NbBr$_5$ on the Si-terminated (10$\bar{1}$2) surface of NbSi$_2$ precovered with 9.8 H/nm², surface cell area 1.53 nm² by rev-vdW-DF2 (remark: the surface itself rearranges; the layer rearranges into a higher form than its reference, and a lower one may exist; it may split as it lands) -> shortest bond from adsorbate Nb to surface Si 2.54 Å, shortest bond from adsorbate Nb to surface Nb 3.37 Å, shortest bond from adsorbate Br to surface Si 2.34 Å, shortest bond from adsorbate Br to surface Nb 2.67 Å, longest Nb-Br bond length within the adsorbate 2.83 Å